First-principles data

With vdW-DF2, we obtain for ZnIrSr2 in #38 a ΔH_f of -0.6 eV atom⁻¹. Calculations on Al4PtIr3 in #123 with LDA (remark: doubtful: it includes the strain energy of another functional's geometry) yield a ΔH_f of -1.0 eV atom⁻¹.